DFT results

When Fe5AlS8 (P3m1, no. 156) is calculated with r2SCAN, from the Fermi surface, the average unscreened plasma frequency is 1.18 eV.
When In5S7 (C2/m, no. 12) is calculated with r2SCAN, from the Fermi surface, the average unscreened plasma frequency is 2.20 eV.